Within HSE06, MgCd3O4 [P-43m] (+1.5% uniaxial strain along [110]) is found to have a computed energy band gap of 1.8 eV.